[r2SCAN] chalcopyrite AIS [#122], point defect V_In⁰, cell size N_atoms = 32: average outward breathing displacement of the defect's nearest neighbours = -0.087 Å, maximum atomic displacement in the host lattice = 0.234 Å
[r2SCAN] hexagonal BaAlBO3F2 [#190], point defect V_Ba⁰, cell size N_atoms = 48: average outward breathing displacement of the defect's nearest neighbours = 0.109 Å, maximum atomic displacement in the host lattice = 0.136 Å